Calculated properties

We ran GW (G0W0 from HSE06) on Cd4Zn4Se7Te [Pmm2] and found that its calculated lowest direct band-gap energy E$_{dir}$ is 1.787 eV.
We ran HSE03 on AuCl$_4$K$_5$ [C2/m] and found that its calculated lowest direct band-gap energy E$_{dir}$ is 3.749 eV.
We ran DFT (r2SCAN) on BaS$_3$V [Pm$\bar{3}$m] (at p = 4 GPa) (remark: doubtful) and found that its largest local magnetic moment (spin contribution) is 1.024 Bohr magnetons.
When monoclinic C12H8AuN5O3 [C2] is calculated with r²SCAN+D3(BJ) (remark: doubtful), the direction-averaged hole mass m$_h$ (harmonic mean) is 2.237 m_e.